amorphous In-Ga oxide (In:Ga = 2:1), In atom (bonded to 7 O at 2.10 to 2.44 Å), defect-free, quenched sample 8 by HSE06 on r²SCAN geometries (remark: such values missed their lab check, which had only other elements; a learned potential made the glass) -> quadrupole coupling C_Q of ¹¹⁵In -205 MHz
amorphous In-Ga-Zn oxide (In:Ga:Zn = 3:1:1), In atom (bonded to 5 O at 2.05 to 2.24 Å), defect-free, quenched sample 7 by DFT-r2SCAN (remark: such values missed their lab check, which had only other elements; a learned potential made the glass) -> quadrupole coupling C_Q of ¹¹⁵In 281 MHz, field-gradient asymmetry η 0.85